According to DFT-HSE06, PtSnS in Pca2$_{1}$, #29 has a calculated band gap of 1.05 eV.
At the r²SCAN+SOC level, the (11-20) surface of TaMoSi2C4 in P3m1 (6.3 Å film) shows a calculated band gap of 0.00 eV.
At the HISS level, the hexagonal CoS(10$\bar{1}$0) surface (11.4 Å thick) shows a calculated band gap of 0.00 eV.
According to DFT (LDA), Ti$_{2}$Ru$_{3}$Ni$_{2}$Al$_{3}$ in C2/m, #12 has a calculated band gap of 0.00 eV.
According to DFT-HSE06, Cd$_{2}$Hg$_{3}$Se$_{2}$TeS$_{2}$ in Pm, #6 has a calculated band gap of 0.27 eV.
According to HSE06+D3(BJ), W$_{4}$S$_{4}$TeSe$_{3}$ in Cm, #8 has a calculated band gap of 0.99 eV.
At the DFT-HSE06 level, the Mn(0001) surface in P6$_{3}$/mmc, #194 (4.0 Å thick) shows a calculated band gap of 0.00 eV. As measured, bulk Mn (phase not stated) has a band gap of 0 eV (a metal, no gap).
At the DFT-HSE06 level, the LaRh$_{2}$Si$_{2}$N(100) surface in I4/mmm, #139 (8.0 Å thick) shows a calculated band gap of 0.00 eV.
According to SCAN, Ca2CdSbBr3 in P4/mmm has a calculated band gap of 0.00 eV.
According to GAM, the TlCuBiCl$_{6}$(100) surface in C2, #5 (3.5 Å thick) has a calculated band gap of 0.46 eV.
At the MS-PBEl level, AgSO4 in I-4 shows a calculated band gap of 0.00 eV.
At the DFT-PBEsol level, the Tl$_{4}$InBr$_{5}$(100) surface in I4/m, #87 (5.2 Å thick) shows a calculated band gap of 2.35 eV.